Calculated properties

rhombohedral LuRbO2 (space group R-3m)
functional: LDA (VWN)
calculated E_gap: 0.3 eV

hexagonal YZn5 (space group P6/mmm)
functional: LDA (VWN)
electronic density of states near the Fermi level (within about 0.2 eV): 0.330 states/eV per atom

hexagonal Cd2ZnS3 (space group P63mc)
functional: r2SCANh
calculated min. direct gap: 2.371 eV

KHgInBr6 (space group P312)
functional: r2SCAN
mass density: 4.389 g/cm3
mean distance to the closest neighbouring atom: 2.780 angstrom
lattice parameter a: 7.123 angstrom
c-axis lattice parameter: 7.181 angstrom
average K-site bond length (6 nearest neighbors): 3.297 angstrom

cubic Sr3GeO5 (space group P-43m)
functional: r2SCAN
lowest zone-center optical phonon frequency (negative if imaginary): 93.61 cm^-1

rhombohedral Zr3SeS5 (space group R3), under biaxial strain of +1% in the (0001) plane
functional: r2SCAN+D3(BJ)
lowest zone-center optical phonon frequency (negative if imaginary): 64.89 cm^-1

hexagonal AlB2 (space group P6/mmm)
functional: r2SCAN+D4
electronic density of states near the Fermi level (within about 0.4 eV): 0.117 states/eV per atom

monoclinic SrSnSe2 (space group Cm)
functional: PBEsol
formation energy from the elements: -1.3 eV per atom

cubic ordered In0.75Ga0.25 (space group Pm-3m), same cell size and shape as Mg3Ga
functional: SCAN
electronic density of states near the Fermi level (within about 0.2 eV): 0.432 states/eV per atom
mean carrier speed at the Fermi energy: 11.96 10⁵ m/s

MoPt2-type VPt2, under biaxial strain of +1% in the (001) plane
functional: PBEsol
electronic density of states near the Fermi level (within about 0.2 eV): 0.704 states/eV per atom
mean carrier speed at the Fermi energy: 4.547 10⁵ m/s
total energy per atom referenced to zero strain: 4.504 meV per atom
mean biaxial stress (tension positive): 4.911 GPa

trigonal CaIr2O6 (space group P-31m)
functional: vdW-DF2
total magnetic moment per atom: 0.2 Bohr magnetons per atom

tetragonal ordered Mg0.25Cd0.75S (space group I-42m)
functional: HSEsol
volume per atom: 24 Å³ per atom